Calculations on Hf₃NiPt₂Zn₃ (P-62m) with r2SCAN yield a volume-normalized absorption cross section of a small nanosphere in water (400–700 nm) of 14 μm²/μm³ and a volume-normalized absorption cross section of a small nanosphere in water (700–1350 nm) of 5.8 μm²/μm³.
Calculations on LaGaAl₃ (I4mm) with r2SCAN yield a volume-normalized absorption cross section of a small nanosphere in water (400–700 nm) of 11 μm²/μm³ and a volume-normalized absorption cross section of a small nanosphere in water (700–1350 nm) of 4.2 μm²/μm³.
With r2SCAN+rVV10, we obtain for AuNb₂Se₄ (P3m1) a volume-normalized absorption cross section of a small nanosphere in water (400–700 nm) of 8.0 μm²/μm³ and a volume-normalized absorption cross section of a small nanosphere in water (700–1350 nm) of 3.2 μm²/μm³.
With r2SCAN, we obtain for Ti₃AuH₃ (Pm-3n) a volume-normalized absorption cross section of a small nanosphere in water (400–700 nm) of 18 μm²/μm³ and a volume-normalized absorption cross section of a small nanosphere in water (700–1350 nm) of 4.6 μm²/μm³.
With r2SCAN+rVV10, we obtain for ordered La₃PTe₁.₅S₀.₅ (C2/m) a volume-normalized absorption cross section of a small nanosphere in water (400–700 nm) of 9.3 μm²/μm³ and a volume-normalized absorption cross section of a small nanosphere in water (700–1350 nm) of 21 μm²/μm³.
Calculations on Ca₃Al₈ (Immm) with r2SCAN yield a volume-normalized absorption cross section of a small nanosphere in water (400–700 nm) of 13 μm²/μm³ and a volume-normalized absorption cross section of a small nanosphere in water (700–1350 nm) of 5.4 μm²/μm³.
With r2SCAN, we obtain for Nb4As3 (Cmcm) a volume-normalized absorption cross section of a small nanosphere in water (400–700 nm) of 14 μm²/μm³ and a volume-normalized absorption cross section of a small nanosphere in water (700–1350 nm) of 4.6 μm²/μm³.
With r2SCAN, we obtain for MgIn₄Ga (C2/m) a volume-normalized absorption cross section of a small nanosphere in water (400–700 nm) of 3.5 μm²/μm³ and a volume-normalized absorption cross section of a small nanosphere in water (700–1350 nm) of 0.94 μm²/μm³.